{"compound": "La2MnIrN4", "space_group": "I41/acd", "method": "r2SCAN meta-GGA", "E_f [eV/atom]": -0.96}
{"compound": "ZnFeAl2Te6", "space_group": "P2", "method": "r2SCAN+rVV10", "E_f [eV/atom]": -0.37}